ordered CdSe0.75Te0.25 (Cm, No. 8), strained +2.25% in shear between [010] and [100] by r2SCAN -> hole eff. mass (directional harmonic avg.) 0.228 m_e, elastic strain energy 0.531 meV per atom, shear stress τ 0.245 GPa
ordered PbZr0.5Ti0.5O3 (P4mm, No. 99), biaxially strained by -2% in the (001) plane by AM05 -> hole eff. mass (directional harmonic avg.) 0.501 m_e
Ge3SeTe2 (C2/m, No. 12) by BLYP (remark: doubtful) -> hole eff. mass (directional harmonic avg.) 0.035 m_e
ordered Hf0.25Zr0.75O2 (P-4m2, No. 115), under biaxial strain of -2.4% in the (001) plane, other dimensions fixed by PBEsol+SOC -> hole eff. mass (directional harmonic avg.) 1.076 m_e
ordered Hf0.25Zr0.25Ti0.5S2 (Cmm2, No. 35), under biaxial strain of +2% in the (001) plane, other dimensions fixed by GFN1-xTB (tight binding) -> hole eff. mass (directional harmonic avg.) 0.309 m_e, elastic strain energy 8.836 meV per atom, direction-averaged in-plane stress σ_ip (positive for tension) 3.309 GPa
WMo3Se8 (P-6m2) by LDA -> hole eff. mass (directional harmonic avg.) 1.023 m_e
Sr2HfPbO6 (I4/m, No. 87) by PBE (remark: doubtful) -> hole eff. mass (directional harmonic avg.) 2.629 m_e
Cd4Mg2SeS5 (P3m1, No. 156) by LDA -> hole eff. mass (directional harmonic avg.) 0.376 m_e
Cu3PS3 (R3c, No. 161) by AM05 -> hole eff. mass (directional harmonic avg.) 0.617 m_e
PbCaHf2O6 (I-42m) by PBE -> hole eff. mass (directional harmonic avg.) 1.428 m_e
ordered Si1.5Ge1.5N4 (R3, No. 146) by PBEsol (remark: doubtful) -> hole eff. mass (directional harmonic avg.) 1.486 m_e
MgCdZnO3 (P3m1, No. 156), -0.75% uniaxial strain parallel to [1-100] by PBE -> hole eff. mass (directional harmonic avg.) 1.105 m_e, elastic strain energy 0.312 meV per atom, uniaxial tensile stress (negative in compression) -1.233 GPa
Ba3MgP2O (P4/mmm) by PBE -> hole eff. mass (directional harmonic avg.) 0.380 m_e
ScGaO3 (R3c, No. 161) by vdW-DF-C09 -> hole eff. mass (directional harmonic avg.) 1.957 m_e
Li3SrAlTe4 (P-43m), -2% biaxial strain in the (001) plane by LDA -> hole eff. mass (directional harmonic avg.) 0.670 m_e, elastic strain energy 3.732 meV per atom, direction-averaged in-plane stress σ_ip (positive for tension) -1.018 GPa
LiPS3 (C2/m, No. 12) by PBE (remark: doubtful) -> hole eff. mass (directional harmonic avg.) 1.130 m_e
LiCa2LaTi4O12 (I4/mmm, No. 139) by LDA (remark: doubtful) -> hole eff. mass (directional harmonic avg.) 2.084 m_e
ordered In0.8Ga0.2As0.4P0.6 (I-4m2, No. 119) by PBEsol -> hole eff. mass (directional harmonic avg.) 0.067 m_e
silver nitrate (R-3c, No. 167) by r2SCAN -> hole eff. mass (directional harmonic avg.) 2.350 m_e
ordered In0.375Al0.625N (P3m1, No. 156) by PBEsol -> hole eff. mass (directional harmonic avg.) 0.594 m_e
HfZr2SiO8 (P-4m2, No. 115) by PBEsol (remark: doubtful) -> hole eff. mass (directional harmonic avg.) 1.352 m_e
AgZn2GaO4 (P2/m, No. 10), at 6 GPa by PBEsol -> hole eff. mass (directional harmonic avg.) 0.570 m_e
Ba2SrSn3O9 (P-3m1, No. 164) by PBE (remark: doubtful) -> hole eff. mass (directional harmonic avg.) 1.008 m_e
Cu2GaAlO4 (C2/m) by PBE+U (remark: doubtful) -> hole eff. mass (directional harmonic avg.) 2.551 m_e